Simulation summary

| formula | case | method | remark | Marcus barrier for hole capture in charge state 0 [eV] |
|---|---|---|---|---|
| baddeleyite-type HfO2 | substitutional Tc on the Hf site, net spin 2 μB at charge +1 and 3 μB at charge 0 | DD-r2SCAN | the host also self-traps holes; such barriers missed their lab check, and real ones can be far lower | 0.07 |